formula	system	method	remark	mean ICOHP of the intact back bonds to F, O before the modification (lifted surface Ti bonded to 1 F of the added atoms) [eV]	mean ICOHP of the intact back bonds to F, O after the modification (lifted surface Ti bonded to 1 F of the added atoms) [eV]
fluorinated anatase TiO2(101), with 5.2 terminal F and 5.2 bridging F per nm², after adsorbing 5.2 HF per nm²	lateral cell area of 1.16 nm²	r2SCAN+rVV10	a rebuilt layer, which a real surface needn't reach; from a provisional projection	-4.02	-3.58